Simulation summary

| Crystal | Space group | Case | Functional | Remark | Result |
|---|---|---|---|---|---|
| Al3Ru2 | I4/mmm | Be diffusion by exchange with a vacancy, Ru-site substitutional–vacancy pair, vacancy also on the Ru site | RPBE on r2SCAN geometries | not checked against measurements; activation energies built on it missed their lab check | migration barrier within the (001) plane 2.89 eV; Em (3D), upper bound 5.06 eV; maximum saddle-point energy of the dopant-moving jumps, with the lowest dopant–vacancy pair as zero 2.89 eV |
| 4H-SiC | - | Si_C–Mg_Si pair, 4H polytype, charge 0, on the Si site with 4 C at 1.88 to 1.89 Å and the C site with 4 Si at 1.89 Å, atom: C with 3 Si at 1.82 to 1.88 Å and 1 Mg at 2.02 Å, 2.0 Å from the defect | HSE06 ΔSCF on r2SCAN geometries | such values missed their lab check | ΔEB(C 1s) relative to the same site in the perfect lattice -0.98 eV; C 1s XPS chemical shift vs. the mean of all carbon sites in the defect-free crystal -1.00 eV |
| wurtzite GaN | - | Sn_Ga–Mn_Ga pair, μ_tot(q = +2) = 3 μB, μ_tot(q = +1) = 4 μB | DD-r2SCAN | the pair isn't bound at some charges; from an extrapolated curve; such barriers missed their lab check, and real ones can be far lower | Eb,n (classical, CC diagram, q = +2 before capture) 1.95 eV; Eb,p (classical, CC diagram, q = +1 before capture) 0.00 eV |
| Si(100)-(2×1):H with one H bonded to each Si of every dimer | - | band of the antisymmetric Hf-O stretch of O bonded to C and Hf (mixed with the O-C stretch of CH3 bonded to O; one mode per cell) at the reacting site after the step Si-H* + Hf(OMe)4 → Si-Hf(OMe)3* + MeOH, 1.2 nm² surface cell | rev-vdW-DF2 | not checked against measurements; the product may have lower forms | integrated IR absorption intensity per cell, polarised along the surface normal 0.0 km/mol |
| an extra Y atom in silicon-rich hydrogenated amorphous silicon nitride (SiN:H) with 13% H | - | Fermi level at mid-gap | HSE06 on r2SCAN geometries | not checked against measurements; the glass is a bond-switching model | thermodynamically stable charge state 1 e |
| InGaZnO4 (amorphous, quench rate = 3 K/ps) | - | Ga atom (bonded to 4 O; 3.71 Å from the defect) at an O vacancy holding one H (charge +1; as H on metal; the missing O was bonded to 1 In, 1 Ga and 1 Zn; nearest metals Ga at 1.9 Å, Zn at 1.9 Å, In at 2.2 Å, Ga at 3.5 Å and Ga at 3.5 Å) | r²SCAN | such values missed their lab check; a learned potential made the glass | gallium-71 quadrupolar coupling C_Q -24.8 MHz; η (EFG) 0.66 |
| AlN(10-10) surface passivated with one fluorine atom on every top-layer aluminum and one hydrogen atom on every top-layer nitrogen | - | etch step *Al + *NH2 + HCl(g) → *Al-Cl + NH3(g) (HCl turning NH2 into NH3; once the site has reacted with 1 HCl), cell area 0.93 nm² | HSE06-D3(BJ)//r2SCAN+rVV10 | not checked against measurements; a higher saddle may lie on the way; includes a rearrangement after desorption; includes the relief of any strain from the step before; the saddle covers only a later part of the step | overall energy barrier (largest increase from any state to a subsequent one, including desorption) 2.54 eV |
| atomic H adsorbed on Mo(110) precovered with 1.7 PhMe per nm² | - | supercell area of 1.75 nm² | optB88-vdW//rev-vdW-DF2 | the same calculation in rev-vdW-DF2 missed its lab check on clean surfaces; the search may have missed a lower arrangement of the layer | ΔEf (vs. H2(g)) -0.68 eV |
| Al substituting for Ni at the coincidence interface of Si-terminated NiSi2(111) with O-terminated α-quartz SiO2(0001) | - | one solute atom per 0.88 nm², matched at 7:4 surface cells, rotated by 19.1°, SiO2 strained by 2.4% and 2.4% | r²SCAN | not checked against measurements; an idealized interface, with no sites tried inside the SiO2; the partner has distorted | segregation energy at the most stable site, relative to a substitutional site in bulk NiSi2 (negative = favorable segregation) -1.64 eV |
| Ni(CO)3 adsorbed on Al-terminated NiAl(100) | - | - | rev-vdW-DF2 | this method missed its lab check; some starts fell apart, so it may be short-lived | energy of formation from Ni(s), CH4(g), H2O(g) and H2(g) 4.06 eV |
| amorphous In-Ga-Zn oxide (In:Ga:Zn = 1:2:1) | - | Zn atom (bonded to 4 O and 1 H; to 4 O without the defect; 2.20 Å from the defect) at an O vacancy holding two H (charge 0; as two H on metals; the missing O was bonded to 2 Ga and 1 Zn; nearest metals Ga at 1.7 Å, Zn at 2.6 Å, Ga at 2.6 Å, Ga at 3.1 Å and Ga at 3.1 Å) | r²SCAN | not checked against measurements; a learned potential made the glass; includes a lasting rearrangement of the glass; with the core hole its sign may differ | initial-state zinc 1s core-electron binding energy minus its mean value in the film without defects -0.05 eV; Zn 1s binding energy shift in the initial-state approximation, relative to the same atom without the defect -0.01 eV |
| the reactant complex of the gas-phase abstraction Ir(EtCp)(CO)2 + H → Ir(cyclo[C(CHCH3)CHCHCHCH])(CO)2 + H2 | - | doublet | PBE0-D3(BJ)//ωB97X-D3(BJ) | not checked against measurements | enthalpy relative to the separated reactants at 298 K -106.1 kJ/mol |
| fluorinated monoclinic ZrO2(-111) surface at a F coverage of 18.0 nm⁻² | - | ligand transfer F* + SOCl2 → Cl* + SOFCl, which hands Cl to a top Zr atom (originally bonded to 5 F and 3 O), 1.33 nm² supercell | r2SCAN+rVV10 | not checked against measurements; other bonds change too; the ligand ends on another atom; the starting site has a lower form; the surface is metastable, as it has a lower form | energy of reaction between the separated reactants and the separated products 0.37 eV |
| SiCO glass without hydrogen (carbon content 9 at.%, represented by Si42C10O64) | - | reaction Si-O + CH3OH → Si-OCH3 + H-O of one molecule with one Si-O bond, in the reaction product, for a 1.67 Å bond chosen as representative, where the Si under attack was bound to 3 O and 1 C and the departing O to 2 Si at 131° to the bond | r2SCAN+rVV10 | the glass is a bond-switching model | distance between the attacked Si and the leaving O 3.85 angstrom; distance between the attacked Si and the O of the molecule 1.63 angstrom; O(molecule)–H(transferred) distance 1.70 angstrom; distance between the leaving O and the transferred H 0.97 angstrom |
| the reaction BH2N(C(CH3)(NCH(CH3)2))(CH(CH3)2)* → iPr-amd* + BH2* on Cu(111) | - | iPr-amd: N,N'-diisopropylacetamidinate | harmonic transition-state theory on r2SCAN+rVV10//rev-vdW-DF2 | the same calculation in rev-vdW-DF2 missed its lab check on barriers | log10 of the reaction probability per gas-surface collision at 300 °C -2.0 |
| elementary step SiH3N(CH3)2* → N(CH3)2* + SiH3* over the Si termination of Mo3Si(110) in the presence of preadsorbed oxygen (16.3 atoms/nm²) | - | supercell area of 1.35 nm² | optB88-vdW//rev-vdW-DF2 | the same calculation in rev-vdW-DF2 missed its lab check on clean surfaces' barriers; the barrier may be too high, as the path starts above the reactants' lowest state; the surface itself rearranges; counts from the reactant's rearranged layer; the top may be too high, as its layer is in a higher form than the reactant's; the search may have missed a lower arrangement of the layer; may include a further rebuilding of the surface; it binds differently on the clean surface | transition-state energy relative to that on the clean surface, both referenced to the gas phase 0.54 eV |
| NbSi2 | P6222 | dissolved Al, rich limits set by the pure elements or spontaneous vacancies, ignoring other compounds | r²SCAN | not checked against measurements | equilibrium interstitial diffusion activation energy Q in the Nb-rich limit, measured from its lowest-energy site 4.73 eV; equilibrium interstitial diffusion activation energy Q in the Si-rich limit, measured from its lowest-energy site 3.93 eV |
| aqueous cleavage of the Ti-N bond of Ti(OOH)(OH)2-NHTi(OH)3 (a cluster model of titanium nitride in peroxide) by HF with H3O⁺ | - | with 3 extra waters treated explicitly, 1 mol L⁻¹ preassembled etchant, metal first coordinates the incoming group | ωB97M-V/C-PCM//B3LYP-D4 | this method missed its lab check; includes the metal's uptake of water; the metal may hold too few waters; forms with a further bridge, which can be much lower, were left out | Gibbs free energy of association of the separated reactants into the reactant complex at 25 °C -64.7 kJ/mol; first transition-state free energy referenced to the reactants at infinite separation (titanium–fluorine bond formation, 25 °C) -32.0 kJ/mol; relative free energy of the pre-cleavage intermediate carrying a new non-aqua ligand on the metal (25 °C, sum of isolated reactants set to zero) -105.8 kJ/mol; G_rel(TS2) at 25 °C (Ti–N bond rupture, isolated reactants = 0) -83.2 kJ/mol; Gibbs free energy change from the separated reactants to the product complex at 25 °C -187.1 kJ/mol |
| Ti2N | P42/mnm | Ga diffusion by exchange with a vacancy, Ti-site substitutional–vacancy pair, vacancy also on the Ti site | PBEsol on r2SCAN geometries | the same calculation in r2SCAN missed its lab check | activation energy for diffusion with a frozen-in vacancy concentration 1.89 eV |
| NH3* on hfac-precovered Ir(211) (1.6 hfac/nm²) | - | 1.82 nm² cell, hfac: hexafluoroacetylacetonate | optB88-vdW//rev-vdW-DF2 | the same calculation in rev-vdW-DF2 missed its lab check on clean surfaces | adsorbate binding energy (negative = attractive) -1.82 eV |
| amorphous indium-gallium oxide (1:5 In:Ga) | - | O atom (bonded to 1 In and 3 Ga; 3.20 Å from the defect) at interstitial H (charge +1; as a hydroxyl; nearest metals Ga at 2.5 Å, In at 2.6 Å, Ga at 2.6 Å, Ga at 2.7 Å and In at 2.8 Å) | HSE06 on r2SCAN geometries | such values missed their lab check; a learned potential made the glass | ¹⁷O quadrupole coupling constant (C_Q) 5.36 MHz |
| missing In atom near the interface of Al2O3 on In0.5Ga0.5As(001) terminated by cations | - | 6.4 Å into the In0.5Ga0.5As from interface 2, the lower cation-terminated (001) face of In0.5Ga0.5As against Al2O3, at a site bonded to 4 As | HSE06 | one site in one model; this method missed its lab check | isotropic part of the 75As hyperfine tensor at the atom with the largest spin, charge state -2 452.8 MHz |
| Ga2O3 with an amorphous structure | - | O atom (bonded to 2 Ga; 2.99 Å from the defect) at an O vacancy holding one H (charge +1; as H on metal; the missing O was bonded to 3 Ga; nearest metals Ga at 1.9 Å, Ga at 2.2 Å, Ga at 2.2 Å, Ga at 3.2 Å and Ga at 3.4 Å) | HSE06 on r2SCAN geometries | such values missed their lab check; a learned potential made the glass | ¹⁷O quadrupole coupling constant (C_Q) -6.12 MHz |
| a single Ti adatom on diamond(111), with one H on each top C atom | - | - | PBEsol | the same calculation in r2SCAN+rVV10 missed its lab check on metal adatoms | adatom adsorption energy, E_ads = E(slab+atom) − E(slab) − E(atom) -0.249 eV |